Compound & Symmetry & System & Theory & Remark & Enthalpy of formation [eV per atom] & experimental value \\
\hline
Nb2RuC & #194 & - & PET-OMat-S (machine-learned potential) & - & -0.32 & - \\
CdMg3S3Se & #156 & - & PET-MAD-S 1.6+D3(BJ) (machine-learned potential) & - & -1.45 & - \\
CdP4 & P41212 & - & LDA & doubtful: it includes the strain energy of another functional's geometry & -0.06 & - \\
Hf2ZrSiS8 & #8 & - & MACE-MPA-0 (machine-learned potential) & - & -1.12 & - \\
antiperovskite Lu3InN & #221 & - & SevenNet-l3i5 (machine-learned potential) & - & -1.04 & - \\
Mg2CdO3 & #71 & - & PBE & - & -2.08 & - \\
MgYAuPb & F-43m & - & PET-OMat-S (machine-learned potential) & - & -0.55 & - \\
LiSbO2 & #15 & - & PBE & doubtful: it includes the strain energy of another functional's geometry & -1.43 & - \\
ZnSiS3 & - & ultrathin sheet & rev-vdW-DF2 & - & -0.48 & - \\
Lu5Cr19C6 & Cmmm & - & PBE & - & 0.07 & - \\
WSiC2 & #156 & - & r2SCAN & doubtful: it includes the strain energy of another functional's geometry & 0.17 & - \\
ScInAlN3 & P3m1 & - & PET-OMat-S (machine-learned potential) & - & -0.89 & - \\
ZrTi4N5 & I4/m & - & optB88-vdW & - & -2.15 & - \\
HfSn3O8 & Cm & - & PBEsol & - & -2.07 & - \\
LiNbCl3 & #194 & - & SevenNet-l3i5 (machine-learned potential) & - & -1.19 & - \\
silver antimony sulfide & #160 & - & PBE & - & -0.13 & AgSbS2 (phase not stated): formation enthalpy -103 kJ/mol (298 K, EMF) \\
ordered Mg0.5Cd0.5Te & #160 & - & r2SCAN+rVV10 & - & -0.77 & - \\
Cd6S3Se2Te & #156 & - & r2SCAN & doubtful: it includes the strain energy of another functional's geometry & -0.71 & - \\
Sr2BiTaO6 & #25 & - & r2SCAN+rVV10 & - & -2.66 & - \\
Ga2Al4N3Sb3 & P3m1 & - & PET-MAD-S 1.6 (machine-learned potential) & doubtful: it includes the strain energy of another functional's geometry & -0.39 & - \\
ThCr2Si2-type SrPd2Sb2 & - & - & MS2 & - & -0.80 & - \\
SnGe4Se5 & R3m & - & revPBE & - & -0.29 & - \\
Pb3PSb & Pmm2 & - & PBEsol & - & 0.19 & - \\
rhombohedral KIO3 & R3m & started as R3 & r2SCAN & doubtful & -1.10 & KIO3 (P1): formation enthalpy -119.5 kcal/mol (single crystal, 298 K) \\